DFT results

According to rev-vdW-DF2, RhH(PF3)4* dissociation to Rh(PF3)4* + H* on CO/Rh(111) with 5.7 CO species/nm² (A = 1.57 nm²) has a d(Rh–H) at the transition state for the bond being cleaved of 2.37 Å, a magnitude of the imaginary frequency at the transition state in the rigid-slab approximation of 444 cm-1, a net QTAIM charge on the adsorbate in the transition state of -0.28 e and a zero-point vibrational energy correction to the forward reaction barrier of -0.05 eV.